First-principles data

1. β-Ge3N4 [P63/m]: GGA-PBEsol (remark: doubtful: it includes the strain energy of another functional's geometry) ΔHf -0.13 eV per atom; vs measured: Ge3N4 (phase not stated): formation enthalpy = -15.1 kcal/mol (298 K)
2. Al₆Sb₂PAs₃ [P31m]: PET-MAD-S 1.6 (machine-learned potential) ΔHf -0.48 eV per atom
3. Ge₃Si₃N₈ [R3̄m]: PBE+D3 (remark: doubtful: it includes the strain energy of another functional's geometry) ΔHf -0.57 eV per atom
4. SnHfSe₄ [I4₁/a]: GGA-PBE ΔHf -0.65 eV per atom